Calculated properties

## H–Si(NH)–O–Si–H dimers at −1% strain
GGA-PBE results
strain and steric energy: 1.11 eV per dimer

## Si–O–Si(O) dimer capped with chlorine on the left and hydrogen on the right
GGA-PBE results
strain and steric energy: 0.82 eV per dimer

## HS–Si(O)–Si–F dimers at +2% strain
GGA-PBE results
strain and steric energy: 0.89 eV per dimer
IE: 5.23 eV

## silicon dimer with bridging oxygen, capped with bromine on the left and NH2 on the right
GGA-PBE results
strain and steric energy: 0.18 eV per dimer
IE: 4.84 eV